First-principles data

ordered PbZr$_{0.5}$Ti$_{0.5}$O$_3$ (space group Amm2, orthorhombic), +1% uniaxial strain along [010] | GGA-PBE (remark: doubtful) | electron effective mass: 1.10 m0
CaCdHg6S8 (space group P-42m), at 4 GPa | GLLB-SC | electron effective mass: 0.11 m0
ordered PbZr$_{0.5}$Hf$_{0.5}$O$_3$ (space group R3m, rhombohedral), +0.8% uniaxial strain along [0001] | r²SCAN | electron effective mass: 0.36 m0
1T-HfS2 (space group P-3m1), +2.25% shear strain between [1-100] and [0001] | LAK (remark: doubtful) | electron effective mass: 0.60 m0
InGa4N5 (space group I-4m2) | GGA-PBEsol | electron effective mass: 0.12 m0
cuprite (Cu$_2$O), +2.4% biaxial strain in the (110) plane | r²SCAN | electron effective mass: 0.97 m0; vs experiment: unstrained Cu2O (cuprite, Pn-3m): electron mass 0.99 m_e (polaron mass, before polaron correction)
SnCdSe$_2$, ultrathin sheet | r²SCAN | electron effective mass: 0.32 m0
rock-salt SrSe (space group Fm-3m), -1.2% uniaxial strain along [001] | GLLB-SC (remark: doubtful) | electron effective mass: 0.41 m0
ordered Mg$_{0.25}$Cd$_{0.25}$Zn$_{0.5}$Se (space group Cm, monoclinic) | PW91 | electron effective mass: 0.11 m0
H$_2$YGaO$_4$ (space group Pm, monoclinic), -3% biaxial strain in the (001) plane | GGA-PBE | electron effective mass: 0.40 m0
Ba$_2$ScTaO$_6$ (space group P4/mmm, tetragonal) | DFT-LDA | electron effective mass: 0.42 m0
ordered Cd$_{0.2}$Zn$_{0.8}$S$_{0.8}$Te$_{0.1}$Se$_{0.1}$ (space group Pm, monoclinic), +1.5% uniaxial strain along [100] | GGA-PBEsol | electron effective mass: 0.14 m0
Pb$_3$Nb$_2$SnO$_9$ (space group Cm, monoclinic) | SCAN | electron effective mass: 0.95 m0
ordered In$_{0.5}$GaAl$_{0.5}$O$_3$ (space group R3, rhombohedral), -4.5% biaxial strain in the (0001) plane, other dimensions held | GGA-PBEsol | electron effective mass: 0.29 m0
MgZn$_2$In$_2$O$_6$ (space group R3m, rhombohedral) | TPSS | electron effective mass: 0.20 m0
Li$_2$MnV$_3$O$_8$ (space group R3m, rhombohedral), at 8 GPa | GGA-PBE (remark: doubtful: the gap is so narrow that the bands may be inverted) | electron effective mass: 1.63 m0